Simulation summary

1. rhombohedral RhGa3O6 (R3, rhombohedral): HSEsol V/N 9.6 Å3/atom
2. trigonal In5Ge3 (P3m1, trigonal): r2SCAN magnetic moment per atom 0.00 μB/atom